DFT results

Q: What does B2GP-PLYP-D3(BJ)//ωB97X-D3(BJ) give for the gas-phase dissociative ionization e⁻ + GaMe2(NiPr2) → GaMe2⁺ + NiPr2 + 2 e⁻ (remark: not checked against measurements)?
A: The thermochemical threshold at 0 K is 9.31 eV.

Q: What does PBE0-D3(BJ)//ωB97X-D3(BJ) give for ion-pair production in the gas phase (e + RhOI → RhO⁺ + I⁻ + e) (remark: not checked against measurements)?
A: The thermochemical threshold at 0 K is 8.10 eV.